Simulation summary

HSE06 hybrid DFT gives an O interstitial in wollastonite (CaSiO3) (P-1, No. 2) a (2+/1+) double donor level above the valence band of 0.59 eV, a (2+/1+) double donor level below the conduction band of 6.07 eV, a (1+/0) donor level above the valence band of 1.19 eV, a (1+/0) donor level below the conduction band of 5.47 eV, a (0/2−) transition level above the valence band of 3.32 eV and a (0/2−) transition level below the conduction band of 3.34 eV.
r²SCAN+rVV10 gives K4ZnBi2(010) (C222_1, No. 20) (terminated by a half layer of K over K2Zn, from the bulk band edges) a valence band maximum below the vacuum level of 2.48 eV.
r²SCAN+U predicts that Tutton's salt Cs2Fe(SO4)2·6H2O(010) (terminated by O over OH, from the bulk band edges) has an electron affinity χ of 1.44 eV.
r2SCAN meta-GGA predicts that Ce3Ga(111) (Pm-3m, No. 221) (terminated by Ce3Ga over Ce3Ga) has a mean in-plane tensile surface stress of 0.8 N/m.
r2SCAN meta-GGA predicts that Zr3Ga2(100) (P4/mbm, No. 127) (terminated by a half layer of Zr over Ga) has a WF of 3.74 eV.
r2SCAN meta-GGA predicts that the (113) surface of Hf2NiAl8 (P4/mmm) (ending in 2 Al over HfAl) has a surface energy σ of 1.22 J/m2.
r2SCAN meta-GGA predicts that the (010) surface of Na6ZnSn2 (C2/m) (ending in Na6ZnSn2 over Na6ZnSn2) has a surface relaxation Δz of the outer Zn atoms (relative to the slab center, outward positive) of -0.42 Å and a surface relaxation Δz of the outer Sn atoms (relative to the slab center, outward positive) of -0.21 Å.
r²SCAN+rVV10 predicts that the (001) surface of CuMnTe4 (P2/m) (ending in half a plane of Cu over Te) has a WF of 5.21 eV.
PBE0 predicts that an O–Zr defect pair (O_{i}–Zr_{La}) in hexagonal La2O3 has a (2+/1+) double donor level above the valence band of 0.92 eV and a (1+/1−) transition level above the valence band of 2.31 eV.
r2SCAN meta-GGA gives ε-Au3In a formation energy per atom of -0.14 eV atom⁻¹.
DD-RSH-CAM predicts that N-site S in MgB9N (R-3m, No. 166) has a (1+/0) donor level above the valence band of 2.56 eV and a (1+/0) donor level below the conduction band of 0.03 eV.
r2SCAN meta-GGA predicts that a dilute Al dopant in TaW (Fd-3m, No. 227) (remark: it replaces Ta) has a solution energy referenced to the solute chemical potential at saturation of 0.86 eV and a volume change of the host lattice of -2.2 Å³ per solute atom.
r²SCAN+rVV10 predicts that the (112) surface of SrCuPS4 (I-4) (ending in S over SrCuP, from the bulk band edges) has a valence band maximum below the vacuum level of 5.61 eV.
r²SCAN with HSE06 band edges predicts that O vacancy in Mg6GeO8 (Fm-3m) (site 24e at 0.23 0 0) (remark: further charges may be stable) has a (2+/1+) double donor level above the valence band of 2.85 eV, a (2+/1+) double donor level below the conduction band of 3.33 eV, a (1+/0) donor level above the valence band of 3.42 eV and a (1+/0) donor level below the conduction band of 2.77 eV.
r²SCAN+rVV10 with HSE06 band edges predicts that a missing As atom in GeAs4Se7 (P-3m1, No. 164) (site 2d at 1/3 2/3 0.16, in the growth that favours it most) has a charge-state +1 formation energy (EF at the VB maximum) of 0.59 eV, a charge-state 0 formation energy (EF at the VB maximum) of 0.17 eV, a charge-state -1 formation energy (EF at the VB maximum) of 0.17 eV, a charge-state -2 formation energy (EF at the VB maximum) of 0.17 eV and a charge-state -3 formation energy (EF at the VB maximum) of 0.18 eV.
HSE06 hybrid DFT predicts that a N–Bi defect pair (N_{i}–Bi_{Si}) in Si has an E_bind for Bi_{Si}^1+ + N_{i}^1+ ⇌ (Bi_{Si}-N_{i})^2+ (energy released on pairing) of 0.16 eV, an E_bind for Bi_{Si}^1+ + N_{i}^0 ⇌ (Bi_{Si}-N_{i})^1+ (energy released on pairing) of 0.50 eV and an E_bind for Bi_{Si}^1+ + N_{i}^1- ⇌ (Bi_{Si}-N_{i})^0 (energy released on pairing) of 1.01 eV.
r²SCAN+rVV10 with HSE06 band edges gives Te-site F in Rb2YScTe4 (P2/m, No. 10) (site 2m at 0.24 0 0.7) a (1+/0) donor level above the valence band of 1.70 eV and a (1+/0) donor level below the conduction band of 0.06 eV.
r2SCAN meta-GGA predicts that a single Nb ↔ Ru site swap in Nb5Ru4Si4 (I4/m, No. 87) (charge: 0) has a site-exchange energy for two neighboring atoms of 0.74 eV.
r2SCAN meta-GGA gives the (100) surface of RuPdAl2 (P4/mmm) (ending in 2 Al over RuPd) a WF of 3.86 eV.
HSE06 hybrid DFT gives AgNb2PS10(100) (C2/c, No. 15) (terminated by S over 2 S, from the bulk band edges) an electron affinity χ of 3.50 eV.
r2SCAN meta-GGA predicts that the (10-11) surface of Ba3Sc2WO9 (P-3m1) (ending in ScO2 over BaO, from the bulk band edges) has an electron affinity χ of 1.46 eV.
r²SCAN with HSE06 band edges gives Mg-site vanadium in Mg6Se5S (C2/m, No. 12) (site 4i at 0.26 0 0.75) a (2+/1+) double donor level above the valence band of 0.16 eV, a (2+/1+) double donor level below the conduction band of 2.62 eV, a (1+/0) donor level above the valence band of 1.01 eV and a (1+/0) donor level below the conduction band of 1.77 eV.
r2SCAN meta-GGA predicts that a La–Ga defect pair (La_{Zr}–Ga_{Hf}) in HfZrO4 (Pc, No. 7) (an ordered alloy) (remark: some electrons of Ga_Hf–La_Zr(-4) may be the host's own; the host may rearrange around Ga_Hf–La_Zr(-4)) has a metastable (3−/4−) transition level above the valence band of 4.58 eV.
r²SCAN+rVV10 with HSE06 band edges gives Sb-site Sn in YSbS3 (P2_1/m, No. 11) a FWHM at 300 K of the luminescence from electron capture by a centre of charge 0 of 0.35 eV.
r2SCAN meta-GGA gives La5Sn3C(11-22) (P6_3/mcm, No. 193) (terminated by Sn over 2 La) a surface relaxation Δz of the outer Sn atoms (relative to the slab center, outward positive) of -0.55 Å.
r²SCAN with HSE06 band edges gives As on P's site in SrCa4P8 (C2/m) (site 8j at 0.22 0.35 0.73, in the growth that favours it most) a charge-state +1 formation energy (EF at the VB maximum) of 0.40 eV and a charge-state 0 formation energy (EF at the VB maximum) of 0.09 eV.
r2SCAN meta-GGA gives FeCo3(100) (P4/mmm, No. 123) (terminated by a half layer of Co over FeCo) a surface energy σ of 2.71 J/m2.
r²SCAN+rVV10 with HSE06 band edges gives S-site P in BaS3 (P-42_1m, No. 113) (site 2c at 0 0.5 0.21) a (1+/0) donor level above the valence band of 0.62 eV, a (1+/0) donor level below the conduction band of 1.85 eV, a (0/1−) acceptor level above the valence band of 1.05 eV and a (0/1−) acceptor level below the conduction band of 1.42 eV.
r²SCAN+rVV10 with HSE06 band edges gives N on Se's site in CdZn4Te4Se (Imm2) a (0/1−) acceptor level above the valence band of 0.04 eV and a (0/1−) acceptor level below the conduction band of 1.98 eV.
r2SCAN meta-GGA predicts that Ba2IrO4(101) (I4_1/acd, No. 142) (terminated by O over BaO and Ir) has a WF of 3.66 eV.
HSE06 hybrid DFT gives the (100) surface of La3AlCrS7 (P21) (ending in La over LaS2, from the bulk band edges) a valence band maximum below the vacuum level of 3.81 eV.
r²SCAN+rVV10 predicts that Cu2InAlTe4(110) (I-42m, No. 121) (terminated by a half layer of Te over 2 Cu and, on the other side, terminated by a half layer of Te over InAlTe2) has an averaged surface energy E_surf of 0.71 J/m2 and a mean direction-averaged surface stress (tensile positive) of 0.7 N/m.